First-principles data

## VMnInH6 in P312
r²SCAN results
remark: doubtful: the cell isn't fully relaxed
calculated band gap: 0.03 eV

## ZnCuAgSiTe4 in I-4
HSE results
density ρ: 5.637 g/cm³
average nearest-neighbor distance: 2.596 Å
a: 6.128 Å
unit-cell edge length c: 12.16 Å
average nearest-neighbor distance around Te (CN = 4): 2.649 Å

## Zn5BeSSe5 in Pm, at 1.5 gigapascals
HSE results
calculated band gap: 2.84 eV

## Zr3Zn in P-6m2
MS-PBEl results
DOS near EF (about ±0.2 eV): 1.007 states/eV per atom
Fermi velocity averaged over the Fermi surface: 3.206 10⁵ m/s

## PbHgF6 in R-3
GGA-PBEsol results
remark: without LO-TO splitting
maximum zone-center phonon frequency (no LO-TO splitting): 493 cm-1

## RbAsSe3 in Immm
GGA-PBEsol results
highest phonon frequency at q = 0 for the cell used in the calculation: 318.6 cm-1

## ScSeF in C2/m, +0.75% equibiaxial strain in (001)
rVV10 results
elastic strain energy: 0.723 meV/atom
average in-plane stress (σxx + σyy)/2 (tensile > 0): 0.842 GPa

## CdPt4 in R-3m
OFR2 results
DOS near EF (about ±0.2 eV): 1.210 states/eV per atom

## Al2InLuO6 in P-3m1
SevenNet-l3i5 (machine-learned potential) results
VRH shear modulus G: 87.42 GPa
VRH-averaged elastic modulus E: 225.3 GPa
elastic constant C11: 269.7 GPa
elastic constant C12: 129.3 GPa
elastic constant C13: 130.6 GPa
elastic constant C33: 280.7 GPa

## Au6Rb2SiGe in R3m
r²SCAN results
average volume per atom: 24.0 Å³ per atom

## NiB4 in R-3m
GGA-PBEsol results
bulk resistivity × MFP, basal plane: 13.34 10⁻¹⁶ Ω m²
product of resistivity and electron mean free path along the c direction: 8.067 10⁻¹⁶ Ω m²
VRH Poisson's ratio: 0.242
longitudinal wave velocity of the polycrystalline aggregate: 10.12 km/s
transverse elastic wave velocity in the polycrystal: 5.905 km/s
elastic Debye temperature θD: 1010 K

## IrRu5V2 in Amm2
PET-MAD-S 1.6 (machine-learned potential) results
lowest optical phonon frequency at Γ (imaginary shown as negative): 68.61 cm-1